Formula, Space group, System, Method, Remark, Result
ordered Mg0.5Cd0.25Zn0.25Te, R3m, "neutral antisite Mg on the Cd sublattice (Mg_Cd), 32 atoms per supercell", ωB97X, -, calculated largest energy gap near the Fermi level 6.392 eV; calculated energy separation between the highest filled and lowest empty states 6.392 eV
BaSr2Fe2SnO9, P-3m1, -, rMS-RPBEl, doubtful: it includes the strain energy of another functional's geometry, Sr3Fe2SnO9–Ba3Fe2SnO9 mixing energy (P-3m1 endmembers as reference) 4.598 meV/atom
WPtAu (100), P4/nmm, 5.5 Å thin film, r2SCAN+SOC, -, electronic DOS in a window of about ±0.2 eV centered on the Fermi energy 0.664 states/eV per atom
ordered In0.25Al0.75P0.25As0.75, Pmm2, "Pb incorporated on the In sublattice (Pb_In), 1-in-4 replacement", DFT-r2SCAN, -, a 4.056 Å; length of lattice vector b 4.058 Å; unit cell dimension c 11.58 Å; average nearest-neighbor distance at the 4-coordinate dopant site 2.756 Å; relative change in volume per atom 1.303 %
ordered Zn0.5Cd0.5SnSb2, I-4, -, WC, -, formation enthalpy -0.01 eV/atom
IrCo, I41/amd, "neutral Co vacancy (V_Co), 36 atoms per supercell", DFT-PBEsol, -, average outward movement of the atoms coordinating the defect site -0.018 Å; max. displacement of host atoms 0.029 Å
MgZn3Si2O8, Imm2, "neutral O vacancy (next to 1 Mg, 2 Si and 1 Zn), 28-atom cell, from the pure elements", MACE-MPA-0+D3(BJ) (machine-learned potential), -, defect formation enthalpy ΔH_f 6.63 eV
Sc2Si3, Fdd2, "Zr incorporated on the Sc sublattice (Zr_Sc), 1-in-12 replacement", SevenNet-l3i5 (machine-learned potential), -, substitution energy E_sub -0.25 eV